Calculated properties

compound & theory & remark & result \\
\hline
YVO4(100) (I41/amd)/HgCdO2(100) (C2/m) interface & r²SCAN+rVV10 & - & ideal work of separation 1.14 J m⁻²; minimum atom–atom distance between film and substrate 2.33 Å; dipole potential step across the interface 0.935 eV \\
Al0.125Ga0.875N/Al0.9375Ga0.0625N on AlN(0001) & HSE06 + SOC & this method failed a lab check: barrier for holes & VBO (first layer relative to the second layer) 0.740 eV \\
film of BaSb2O6(10-11) (P-31m) on Cu3VS4(110) (P-43m) & r²SCAN+rVV10 with HSE06 band edges & - & VBO (film relative to the substrate) -3.98 eV; CBO (film relative to the substrate) -1.12 eV \\
PbTe(100) (Fm-3m)/Si(110) (Fd-3m) interface, coincidence cell 3 & r²SCAN+rVV10 & - & ideal work of separation 0.996 J m⁻²; minimum atom–atom distance between film and substrate 2.58 Å; dipole potential step across the interface -0.751 eV \\
Er3Si5 on Si(110) & r2SCAN meta-GGA & - & interface energy E_int 0.595 J m⁻² \\
ScSe(100) (Fm-3m) contact to FeGa3(001) (P42/mnm) & r²SCAN+rVV10 with HSE06 band edges & this method failed a lab check: a barrier's change between two metals on one substrate & φ_Bn 0.559 eV; φ_Bp 0.362 eV \\
Pd(111) (Fm-3m) contact to Bi2O3(010) (P21/c), coincidence cell 3 & r²SCAN+rVV10 with HSE06 band edges & this method failed a lab check: a barrier's change between two metals on one substrate & φ_Bn 1.15 eV; φ_Bp 1.91 eV \\
P-4m2 AlInAs2(112) [zincblende (110)] on P63/mmc MoSe2(0001) & r²SCAN+rVV10 & - & ideal work of separation 0.262 J m⁻²; minimum atom–atom distance between film and substrate 3.45 Å; dipole potential step across the interface -0.0224 eV \\